Calculated properties

| crystal | symmetry | case | theory | remark | WF [eV] |
|---|---|---|---|---|---|
| PoTi (11-20) | P6_3/mmc | 5.6 Å thick | HSE06 | - | 3.9 |
| LaAg2Sn2 | I4/mmm | (100) surface, 9.0 Å film | LDA | - | 4.1 |
| Al2CoCuRu2 (110) | P4/mmm | 8.2 Å thick | HISS | - | 4.7 |
| TiPd | P4/mmm | (110) surface, 15.8 Å film | r2SCAN | - | 4.1 |
| ZrVAg | P4/nmm | (110) surface, 8.6 Å film | PBEsol | - | 4.1 |
| Y6Rh5Cu | Cmmm | (010) surface, 7.2 Å film | LDA | - | 3.3 |
| CaNi2Ga2 | I4/mmm | (100) surface, 6.1 Å film | HSE06 | doubtful | 3.9 |
| HfSbSe4 | C2/m | sheet, 4 layers | r2SCAN-L | doubtful | 5.6 |
| CsCl-type IrSc (110) | - | 9.0 Å thick | PBEsol | doubtful | 4.3 |
| WMo3 | Fm-3m | (110) surface, 4.4 Å film | HSE06 | doubtful | 4.5 |
| Al2GeSnSr3 (100) | Imm2 | 4.3 Å thick | PBEsol | - | 2.9 |
| Mn3PtRh2 (10-10) | P-3m1 | 7.4 Å thick | r2SCAN | - | 4.3 |
| Sc6Se5Si (010) | C2/m | 5.7 Å thick | LDA | - | 3.2 |
| Hf2S3 | C2/m | (010) surface, 21.2 Å film | WC | - | 4.0 |
| Fe6Ga (0001) | R-3m | 11.4 Å thick | HSE06 | doubtful: the cells may be in different spin or electronic states, so their differences needn't come from the stated change | 3.6 |
| Ag2Al (100) | C2/c | 7.1 Å thick | r2SCAN | doubtful | 4.3 |